Q: What does r²SCAN give for Zr4NiRu3 (Pmmm)?
A: The DOS at E$_F$ is 0.36 per eV per atom.

Task: estimate the r2SCAN+SOC result for C$_7$H$_9$N$_3$O$_2$ (P-1).
Answer: VB spin splitting 0.00 meV, valence-band spin-splitting coefficient α 0.00 eV Å, spin splitting Δ$_{CB}$ 0.00 meV and coefficient α of the linear-in-k spin splitting in the conduction band 0.00 eV Å